Computed values

At the GGA-PBEsol level, Li substituting for Zn in K4ZnAsP [R3m] (1 in 4) (remark: doubtful) shows a net magnetic moment of the simulation cell (spin only) of 1 μB.
According to rev-vdW-DF2, W2S3Se [P2/m] has an average spacing between neighboring layers of 6.304 angstrom.
At the optB88-vdW level, GeZnSnO4 [Imma] shows a calculated band gap of 0.5 eV.
In the lab, CdGa2S4 (defect chalcopyrite, I-4) shows a band gap of 3.44 eV (298 K). At the r2SCAN+D3(BJ) level, cadmium gallium sulfide (CdGa2S4) [Ama2] shows a calculated band gap of 1.4 eV.